Simulation summary

trigonal HfSnS4 in No. 164 by DFT-r2SCAN (remark: doubtful: it includes the strain energy of another functional's geometry) => ΔHf -1.16 eV per atom
orthorhombic Pd2GeSi in No. 26 by DFT-r2SCAN (remark: doubtful: it includes the strain energy of another functional's geometry) => ΔHf -0.45 eV per atom
tetragonal Gd2CuS4 in No. 139 by DFT-PBEsol => ΔHf -1.42 eV per atom
trigonal KTlCl2 in No. 164 by DFT-r2SCAN => ΔHf -1.67 eV per atom
rhombohedral MgB2TiO6 in No. 148 by DFT-PBE => ΔHf -2.63 eV per atom
orthorhombic Ta6VC7 in No. 71 by DFT-PBEsol => ΔHf -0.64 eV per atom
tetragonal YAlN2 in No. 123 by AM05 => ΔHf -1.03 eV per atom
triclinic K2SnSe3 in No. 2 by PET-OMat-S (machine-learned potential) => ΔHf -0.90 eV per atom